Fe1 Hf8 Zn2 (C2/m) | DFT (r2SCAN) | 5d-projected electron count per Hf site in the occupied bands: 3.2 | mean energy of the filled hafnium 5d states measured from the Fermi level: -1.69 eV | 3d-projected electron count per Fe site in the occupied bands: 6.9 | mean energy of the filled iron 3d states measured from the Fermi level: -1.63 eV | 3d-projected electron count per Zn site in the occupied bands: 9.9 | mean energy of the filled zinc 3d states measured from the Fermi level: -7.35 eV
B4 Ir1 W1 (P-6m2) | DFT (r2SCAN) | 5d-projected electron count per W site in the occupied bands: 4.9 | mean energy of the filled tungsten 5d states measured from the Fermi level: -3.41 eV | 5d-projected electron count per Ir site in the occupied bands: 7.6 | mean energy of the filled iridium 5d states measured from the Fermi level: -4.63 eV | 2p-projected electron count per B site in the occupied bands: 2.5 | mean energy of the filled boron 2p states measured from the Fermi level: -5.29 eV
Ag1 Pd3 Y4 (Pmm2) | DFT (r2SCAN) | 4d-projected electron count per Y site in the occupied bands: 1.9 | mean energy of the filled yttrium 4d states measured from the Fermi level: -2.07 eV | 4d-projected electron count per Pd site in the occupied bands: 9.3 | mean energy of the filled palladium 4d states measured from the Fermi level: -3.36 eV | 4d-projected electron count per Ag site in the occupied bands: 9.7 | mean energy of the filled silver 4d states measured from the Fermi level: -5.62 eV
BaNp6F25 (R-3m) | r²SCAN+U | 2p-projected electron count per F site in the occupied bands: 5.5 | mean energy of the filled fluorine 2p states measured from the Fermi level: -5.43 eV
Ag4 La11 Mg9 (Cmmm) | DFT (r2SCAN) | 5d-projected electron count per La site in the occupied bands: 2.7 | mean energy of the filled lanthanum 5d states measured from the Fermi level: -1.24 eV | 4f-projected electron count per La site in the occupied bands: 0.1 | mean energy of the filled lanthanum 4f states measured from the Fermi level: -0.85 eV | 4d-projected electron count per Ag site in the occupied bands: 9.7 | mean energy of the filled silver 4d states measured from the Fermi level: -5.36 eV
C12H14N2O6P2Zn (P-1) | r²SCAN+rVV10 | 2p-projected electron count per N site in the occupied bands: 3.6 | N 2p-band center vs. VBM (occupied states): -4.18 eV | 1s-projected electron count per H site in the occupied bands: 0.7 | H 1s-band center vs. VBM (occupied states): -5.62 eV | 3d-projected electron count per Zn site in the occupied bands: 9.9 | Zn 3d-band center vs. VBM (occupied states): -3.76 eV
Pd1 Pt1 Y1 Zn1 (R3m) | DFT (r2SCAN) | 3d-projected electron count per Zn site in the occupied bands: 10 | mean energy of the filled zinc 3d states measured from the Fermi level: -7.31 eV
Ba3 S6 Sc1 U1 (R-3c) | r²SCAN+rVV10 | 3p-projected electron count per S site in the occupied bands: 5.0 | S 3p-band center vs. VBM (occupied states): -3.58 eV
O5 U1 V1 (Pbcm) | r²SCAN+U | 6d-projected electron count per U site in the occupied bands: 1.5 | U 6d-band center vs. VBM (occupied states): -4.13 eV | 5f-projected electron count per U site in the occupied bands: 2.5 | U 5f-band center vs. VBM (occupied states): -1.71 eV | 3d-projected electron count per V site in the occupied bands: 2.8 | V 3d-band center vs. VBM (occupied states): -4.30 eV
Cu1 Sn1 Y1 (P63mc) | DFT (r2SCAN) | 4d-projected electron count per Y site in the occupied bands: 2.2 | mean energy of the filled yttrium 4d states measured from the Fermi level: -2.63 eV | 3d-projected electron count per Cu site in the occupied bands: 9.7 | mean energy of the filled copper 3d states measured from the Fermi level: -3.45 eV | 5s-projected electron count per Sn site in the occupied bands: 1.4 | mean energy of the filled tin 5s states measured from the Fermi level: -8.06 eV
As2 P1 Pd8 (C2/m) | DFT (r2SCAN) | 4d-projected electron count per Pd site in the occupied bands: 9.2 | mean energy of the filled palladium 4d states measured from the Fermi level: -3.22 eV | 4s-projected electron count per As site in the occupied bands: 1.6 | mean energy of the filled arsenic 4s states measured from the Fermi level: -12.25 eV | 4p-projected electron count per As site in the occupied bands: 3.4 | mean energy of the filled arsenic 4p states measured from the Fermi level: -5.10 eV
Br5 Ca1 Hg1 Rb1 (C2/c) | r²SCAN+rVV10 | 4p-projected electron count per Rb site in the occupied bands: 6.0 | Rb 4p-band center vs. VBM (occupied states): -9.04 eV | 5d-projected electron count per Hg site in the occupied bands: 10 | Hg 5d-band center vs. VBM (occupied states): -5.39 eV | 4p-projected electron count per Br site in the occupied bands: 5.7 | Br 4p-band center vs. VBM (occupied states): -1.12 eV
C10H4Cl2N4S4 (P21/c) | r²SCAN+rVV10 | 3p-projected electron count per S site in the occupied bands: 3.7 | S 3p-band center vs. VBM (occupied states): -4.30 eV | 3p-projected electron count per Cl site in the occupied bands: 5.0 | Cl 3p-band center vs. VBM (occupied states): -4.32 eV
Cs1 In1 Pu1 Se3 (P21/m) | r²SCAN+rVV10 | 5p-projected electron count per Cs site in the occupied bands: 6.0 | mean energy of the filled cesium 5p states measured from the Fermi level: -9.06 eV | 5s-projected electron count per In site in the occupied bands: 1.2 | mean energy of the filled indium 5s states measured from the Fermi level: -5.08 eV | 5p-projected electron count per In site in the occupied bands: 1.7 | 6d-projected electron count per Pu site in the occupied bands: 2.1
KAg(NO3)2 (P21/c) | DFT (r2SCAN) | 2p-projected electron count per O site in the occupied bands: 4.5 | O 2p-band center vs. VBM (occupied states): -3.85 eV
In1 Mg8 Pt2 (C2/m) | DFT (r2SCAN) | 5d-projected electron count per Pt site in the occupied bands: 9.5 | mean energy of the filled platinum 5d states measured from the Fermi level: -3.42 eV | 5s-projected electron count per In site in the occupied bands: 1.7 | mean energy of the filled indium 5s states measured from the Fermi level: -5.76 eV | 5p-projected electron count per In site in the occupied bands: 3.8 | mean energy of the filled indium 5p states measured from the Fermi level: -2.37 eV
Al1 H6 K1 Rb2 (Fm-3m) | DFT (r2SCAN) | 1s-projected electron count per H site in the occupied bands: 1.4 | H 1s-band center vs. VBM (occupied states): -1.49 eV
In2 Si1 Sr8 (Immm) | DFT (r2SCAN) | 5s-projected electron count per In site in the occupied bands: 1.6 | mean energy of the filled indium 5s states measured from the Fermi level: -5.05 eV | 5p-projected electron count per In site in the occupied bands: 3.8 | mean energy of the filled indium 5p states measured from the Fermi level: -0.95 eV | 3p-projected electron count per Si site in the occupied bands: 4.2 | mean energy of the filled silicon 3p states measured from the Fermi level: -1.70 eV
Ba3 Cu1 Fe2 O9 (C2/m) | r²SCAN+U | 5p-projected electron count per Ba site in the occupied bands: 5.9 | mean energy of the filled barium 5p states measured from the Fermi level: -9.81 eV | 3d-projected electron count per Cu site in the occupied bands: 9.1 | mean energy of the filled copper 3d states measured from the Fermi level: -3.95 eV | 3d-projected electron count per Fe site in the occupied bands: 5.7 | mean energy of the filled iron 3d states measured from the Fermi level: -5.44 eV
Lu1 Rh1 Sn1 (P-62m) | DFT (r2SCAN) | 5d-projected electron count per Lu site in the occupied bands: 2.1 | mean energy of the filled lutetium 5d states measured from the Fermi level: -2.61 eV | 4f-projected electron count per Lu site in the occupied bands: 14 | mean energy of the filled lutetium 4f states measured from the Fermi level: -4.73 eV | 4d-projected electron count per Rh site in the occupied bands: 8.4 | mean energy of the filled rhodium 4d states measured from the Fermi level: -2.34 eV
La2 Pb1 S4 (I-42d) | DFT (r2SCAN) | 6s-projected electron count per Pb site in the occupied bands: 1.9 | Pb 6s-band center vs. VBM (occupied states): -6.44 eV | 6p-projected electron count per Pb site in the occupied bands: 1.5 | 5d-projected electron count per La site in the occupied bands: 1.7 | 4f-projected electron count per La site in the occupied bands: 0.2 | La 4f-band center vs. VBM (occupied states): -1.30 eV
C9H21P (P-1) | r²SCAN+rVV10 | 2p-projected electron count per C site in the occupied bands: 3.3 | C 2p-band center vs. VBM (occupied states): -5.03 eV | 1s-projected electron count per H site in the occupied bands: 0.7 | H 1s-band center vs. VBM (occupied states): -5.07 eV | 3p-projected electron count per P site in the occupied bands: 3.0 | P 3p-band center vs. VBM (occupied states): -2.69 eV
Au1 Ni1 Si2 Y1 (I-4m2) | DFT (r2SCAN) | 3p-projected electron count per Si site in the occupied bands: 3.1 | mean energy of the filled silicon 3p states measured from the Fermi level: -4.04 eV
NaTl-type LiGa | DFT (r2SCAN) | 4s-projected electron count per Ga site in the occupied bands: 1.1 | mean energy of the filled gallium 4s states measured from the Fermi level: -7.77 eV | 4p-projected electron count per Ga site in the occupied bands: 2.6 | mean energy of the filled gallium 4p states measured from the Fermi level: -3.97 eV
Co1 Cr1 Mn1 Si1 (F-43m) | DFT (r2SCAN) | 3p-projected electron count per Si site in the occupied bands: 3.2 | mean energy of the filled silicon 3p states measured from the Fermi level: -4.59 eV
C15H17N3OS (P-1) | r²SCAN+rVV10 | 2p-projected electron count per N site in the occupied bands: 3.3 | N 2p-band center vs. VBM (occupied states): -5.55 eV | 3p-projected electron count per S site in the occupied bands: 3.8 | S 3p-band center vs. VBM (occupied states): -4.77 eV
La1 O3 Rb3 (Imma) | DFT (r2SCAN) | 4p-projected electron count per Rb site in the occupied bands: 5.9 | Rb 4p-band center vs. VBM (occupied states): -10.86 eV | 5d-projected electron count per La site in the occupied bands: 1.4 | La 5d-band center vs. VBM (occupied states): -1.37 eV | 4f-projected electron count per La site in the occupied bands: 0.2 | La 4f-band center vs. VBM (occupied states): -0.71 eV
C2H7ClN4S (P21/c) | r²SCAN+rVV10 | 3p-projected electron count per S site in the occupied bands: 4.4 | S 3p-band center vs. VBM (occupied states): -1.44 eV | 3p-projected electron count per Cl site in the occupied bands: 5.7 | Cl 3p-band center vs. VBM (occupied states): -1.75 eV
C12H16Br2O2 (P-1) | r²SCAN+rVV10 | 2p-projected electron count per C site in the occupied bands: 2.8 | C 2p-band center vs. VBM (occupied states): -5.01 eV | 1s-projected electron count per H site in the occupied bands: 0.7 | H 1s-band center vs. VBM (occupied states): -5.24 eV | 2p-projected electron count per O site in the occupied bands: 4.4 | O 2p-band center vs. VBM (occupied states): -5.28 eV
Ac1 Ag1 Mg1 Te3 (P21/m) | r²SCAN+rVV10 | 4d-projected electron count per Ag site in the occupied bands: 9.9 | Ag 4d-band center vs. VBM (occupied states): -4.38 eV | 6d-projected electron count per Ac site in the occupied bands: 2.0 | 5f-projected electron count per Ac site in the occupied bands: 0.5 | Ac 5f-band center vs. VBM (occupied states): -3.05 eV | 5s-projected electron count per Te site in the occupied bands: 1.8
Ag1 Ni1 Pd2 (P4/mmm) | DFT (r2SCAN) | 3d-projected electron count per Ni site in the occupied bands: 8.7 | mean energy of the filled nickel 3d states measured from the Fermi level: -2.13 eV | 4d-projected electron count per Pd site in the occupied bands: 9.4 | mean energy of the filled palladium 4d states measured from the Fermi level: -2.72 eV | 4d-projected electron count per Ag site in the occupied bands: 9.8 | mean energy of the filled silver 4d states measured from the Fermi level: -4.43 eV
B1 S2 Se1 Y4 (I-4m2) | DFT (r2SCAN) | 4d-projected electron count per Y site in the occupied bands: 2.0 | 2p-projected electron count per B site in the occupied bands: 2.6 | mean energy of the filled boron 2p states measured from the Fermi level: -1.17 eV | 4p-projected electron count per Se site in the occupied bands: 4.6 | mean energy of the filled selenium 4p states measured from the Fermi level: -5.02 eV | 3p-projected electron count per S site in the occupied bands: 4.7